{"formula": "MgSiPAs", "sg": "No. 24", "case": "antimony dopant on an arsenic site (Sb_{As}), 1 in 10", "xc": "TM", "remark": "doubtful: it includes the strain energy of another functional's geometry", "substitution energy E_sub [eV]": 0.9}
{"formula": "CaFePN(1 0 0)", "sg": "No. 129", "case": "7.3 Å film", "xc": "vdW-DF-cx", "work function Φ [eV]": 3.3}
{"formula": "HfSe3", "sg": "P21/m", "case": "Nb substituting for Se (site 1 of 3), 1 in 24", "xc": "PET-MAD-S 1.6+D3(BJ) (machine-learned potential)", "substitution energy E_sub [eV]": -0.3}
{"formula": "ZrMo2N3", "sg": "P63/mcm", "case": "B substituting for N, 5.56% B", "xc": "r2SCAN+SOC", "mean density of states in a window of roughly ±0.4 eV centred on EF [states/eV per atom]": 0.413}